Simulation summary

Task: estimate the DFT-r2SCAN result for Ni in fcc Cu at the Σ = 11 symmetric tilt boundary, GB plane (113), rotation axis [1-10] (substituting on the most open Cu site, one solute atom per 0.85 nm²) (remark: this method missed its lab check).
Answer: ΔE_seg (bulk Cu substitutional reference, negative = exothermic segregation) 0.10 eV